Simulation summary

Task: estimate the hybrid DFT (HSE06) result for one Si atom replacing C in the vicinity of the Al2O3/4H-SiC(0001) interface (3.2 Å from interface 2 toward the 4H-SiC bulk, C face (000-1) of 4H-SiC in contact with Al2O3, Si-coordinated site, CN = 4) (remark: one site in one model; one charge is only metastable; this method missed its lab check).
Answer: vertical level above valence band of 4H-SiC (charge +2 to +1) 0.10 eV, relaxation energy after the vertical transition (charge +2 to +1) 0.28 eV, vertical level above valence band of 4H-SiC (charge +1 to +2) -0.31 eV, relaxation energy after the vertical transition (charge +1 to +2) 0.13 eV and mass-weighted displacement ΔQ between the charge states (+2/+1) 0.8 amu^½ Å

Q: What does HISS give for an As vacancy near the heterointerface of In0.5Ga0.5P grown pseudomorphically on GaAs(001) (4.9 Å into the GaAs from interface 1, site bonded to 4 Ga) (remark: one site in one model; the same calculation in HSE06 missed its lab check)?
A: The transition level above valence band of GaAs (+3/+1) is 0.15 eV and the transition level above valence band of GaAs (+1/-1) is 0.98 eV.